Task: estimate the PBE+U result for Ca3CrMnO6 in R-3c.
Answer: volume per atom 12.2 Å3/atom